Within PBEsol, SrCaNi₃ [P3m1] (remark: without LO-TO splitting) is found to have a highest-frequency Γ mode without LO–TO splitting of 284 cm⁻¹.

Within HSE06, a neutral Ti vacancy in a sheet of ZrTi2Se6 (27-atom cell, from the pure elements) (remark: doubtful: it includes the strain energy of another functional's geometry) is found to have a formation energy E_f of 5.42 eV.

A Se-for-Cu substitution (SeCu) in CuSiO₃ [Pmma] (1 out of 8) was studied in HSE06 (remark: not the ground state), where its computed HOMO-LUMO gap equals 2.486 eV, its total magnetization of the cell equals 7 Bohr magnetons and its maximum site-projected spin moment equals 0.789 Bohr magnetons.

Within HSE12, the (010) surface of Mg2Zn2S3Te [Cm] (6.0 Å film) is found to have a CBM depth below vacuum of 2.84 eV.

the (001) AgCu surface [P2₁/m] (film thickness 12.0 Å) was studied in r2SCAN, where its WF equals 4.33 eV.

Within MACE-MPA-0 (machine-learned potential), CaAuAs [P6̄m2] is found to have an elastic stiffness c44 of 17.84 GPa, a Poisson's ratio (Voigt–Reuss–Hill average) of 0.306, a longitudinal sound velocity vl (polycrystalline) of 3.437 km s⁻¹, a polycrystalline shear wave velocity of 1.816 km s⁻¹ and a Debye characteristic temperature from elastic data of 212.4 K.

Ag3Al5 [Cm] was studied in EAM (force field), where its softest optical mode frequency at q = 0 (negative if unstable) equals 60.51 cm⁻¹.

A Cd-for-In substitution (CdIn) (next to 2 In and 8 Sb) in In₆AsSb₅ [P4mm] (1 out of 12) was studied in r2SCAN, where its relative change in volume per atom equals -2.548 %.

A Ti-for-Hf substitution (TiHf) (site 2 of 3) in Hf₃TaN₄ [Pmm2] (1 out of 12) was studied in MS-B86bl (remark: doubtful: it includes the strain energy of another functional's geometry), where its substitution energy E_sub equals 0.14 eV.

Within LDA, a neutral Pt monovacancy (VPt) (next to 1 As, 7 Cu and 4 Pt) in Pt₆Cu₅As [Immm] (36 atoms per supercell) is found to have a D(E) averaged from about 0.4 eV below to about 0.4 eV above EF of 0.481 states/eV per atom.

The (010) surface of Pd2Ni [Immm] (9.2 Å film) was studied in SOGGA, where its D(E) averaged from about 0.2 eV below to about 0.2 eV above EF equals 1.712 states/eV per atom, its spin polarisation near the Fermi level equals -67.17 % and its maximum site-projected spin moment equals 0.934 Bohr magnetons.

Within HSE06, a neutral Pd-on-Mg antisite in MgPd2Ga [Fm-3m] (32-atom cell, from the pure elements) (remark: doubtful: it includes the strain energy of another functional's geometry) is found to have a formation energy E_f of 0.65 eV.

A neutral S-on-Se antisite in CdHgSSe [Pmn21] (32-atom cell, from the pure elements) was studied in r2SCAN, where its formation energy E_f equals -0.08 eV.

Within N12, a Co-for-Nb substitution (CoNb) in NbTe₄ [C2/c] (1 out of 6) (remark: doubtful: it includes the strain energy of another functional's geometry) is found to have a substitution energy E_sub of 2.54 eV.

Co substituting for Mn (site 4 of 4) in HfTa3Mn8 [P3m1] (4.17% Co) was studied in PBEsol, where its D(E) averaged from about 0.4 eV below to about 0.4 eV above EF equals 1.368 states/eV per atom, its spin polarisation near the Fermi level equals 0.63 %, its total magnetization of the cell equals 5.693 Bohr magnetons and its maximum site-projected spin moment equals 0.594 Bohr magnetons.

Within HSE06, a neutral Y monovacancy (VY) (site 4 of 4) in YAM (Y₄Al₂O₉) (60 atoms per supercell) is found to have a computed maximum bandgap in the neighbourhood of the Fermi energy of 3.490 eV, a computed HOMO-LUMO gap of 1.826 eV, a total magnetization of the cell of 3 Bohr magnetons and a maximum site-projected spin moment of 0.857 Bohr magnetons.